Calculated properties

| compound | space group | method | result |
|---|---|---|---|
| NbPt2 | Immm | vdW-DF2 | aggregate shear-wave velocity V_S 2.254 km s⁻¹; Θ_D (elastic) 289.4 K |
| CdMgTeSe | P4/mmm | HSE06 | calculated energy band gap 0.00 eV |